Simulation summary

[WO(O2)(OH)2(H2O)2](aq) + H2O2 ⇌ [WO(O2)2(H2O)2](aq) + 2 H2O, ligand, in any protonation state: peroxide | ωB97M-V/C-PCM//B3LYP-D4 with no outer waters (remark: not checked against measurements, and ωB97M-V/SMD's mean absolute error on binding constants is 8.1 log units) | base-10 logarithm of the equilibrium constant at 25 °C 0.4
molybdenum (space group Im-3m, no. 229), Mn solute atom at the (110) surface, Mn line density of one atom per 8.1 Å of ledge, unreconstructed vicinal (5 4 -1) face with ledges along [1-11] and terraces 11.5 Å across | RPBE on rescaled PBEsol geometries (remark: not checked against measurements; a single point with large forces left, so relaxing it would change the energy) | energetic preference for the best step site over the best terrace site (positive for accumulation at steps) 0.16 eV | change in step energy per unit length on moving Mn from the terrace to the step -20 meV/Å | log10 of the step-to-terrace site occupancy ratio (most stable site of each, dilute Boltzmann estimate at 25 °C) 2.7 | log10 of the step-to-terrace site occupancy ratio (most stable site of each, dilute Boltzmann estimate at 200 °C) 1.7 | log10 of the step-to-terrace site occupancy ratio (most stable site of each, dilute Boltzmann estimate at 400 °C) 1.2
Si dangling bond back-bonded to three Si atoms near the Si2N2O/Si(001) interface, 1.0 Å into the Si from interface 2, total charge +1, reaction: Si-H + H on an anion → bare Si + H2 | r2SCAN + transition-state theory with a kT/h prefactor (remark: one path at one site in one model; the H2 is bound to the site; the same calculation in HSE06 missed its lab check) | lg(kf/s⁻¹), ZPE-corrected, at 125 °C 6.1 | lg(kf/s⁻¹), ZPE-corrected, at 400 °C 9.1
zero-bias junction of FE Hf0.5Zr0.5O2(001) (Pca2_1) with Ti-terminated TiN(111) on both sides, NaCl-type TiN strained onto a cation-ordered film of 8 cation planes, sharp-interface monodomain model, polarization relative to the cubic CaF₂-type structure | r2SCAN+rVV10 (remark: not checked against measurements) | lower principal value of the electrode's lattice-mismatch strain when fitted to the film (positive if stretched) 1.2 % | higher principal misfit strain in the electrode fitted to the film (+ tensile, − compressive) 1.4 %
native cobalt oxide, modelled as wurtzite CoO(0001) with 5.7 bridging OH/nm², reaction [C5H7O2]* + Ru(EtCp)2 → EtCp* + [C5H7O2]Ru(EtCp)* (Ru(EtCp)2 = bis(ethylcyclopentadienyl)ruthenium) at a full inhibitor layer of acetylacetone (enol) (bound by Hacac + OH* → C5H7O2* + H2O; 2.8 per nm²), 1.40 nm² surface unit cell, gas-phase pressure of 10 Pa | transition-state theory on HSE06-D3(BJ)//r2SCAN+rVV10 (remark: not checked against measurements; a structure isn't fully relaxed; from a constrained structure, not a true saddle; the final products' energy is unknown; with estimated vibrations) | log10 of the site-normalized net reaction rate in s⁻¹ at 150 °C, with competing channels neglected -77.1 | log10 of the site-normalized net reaction rate in s⁻¹ at 250 °C, with competing channels neglected -62.5 | log10 of the site-normalized net reaction rate in s⁻¹ at 350 °C, with competing channels neglected -52.6
boron monoarsenide (space group F-43m, no. 216), coherent (111) twin boundary, rotation-type twin, biaxially compressed by 2% in the fault plane, boundary-to-boundary separation 36 Å | HSE06 on r2SCAN geometries (remark: not checked against measurements) | theoretical Eg without the fault 1.695 eV
isolated neutral Ti–Sr atom pair, lowest-energy electronic solution found, head-on encounter, energy as ECM | scalar-relativistic ωB97M-V (remark: not checked against measurements) | distance of closest approach at 1 eV 2.550 angstrom | distance of closest approach at 3 eV 2.023 angstrom | distance of closest approach at 10 eV 1.655 angstrom | distance of closest approach at 30 eV 1.364 angstrom | distance of closest approach at 100 eV 1.064 angstrom | distance of closest approach at 300 eV 0.814 angstrom
amorphous phase of In-Ga-Zn-O with 4:1:1 cation stoichiometry, O atom (neighbours In at 2.10 Å (which has 5 O), In at 2.17 Å (6 O), In at 2.18 Å (4 O), In at 2.42 Å (6 O); 2.59 Å from the defect) at interstitial H (charge -1; as H on metal; nearest metals In at 1.9 Å, In at 2.0 Å, Ga at 2.8 Å, In at 3.0 Å and In at 3.1 Å) | LAK on r2SCAN geometries (remark: such values missed their lab check; a learned potential made the glass; usually not the lowest form at this charge) | ¹⁷O C_Q 2.47 MHz | quadrupolar asymmetry parameter ηQ 0.59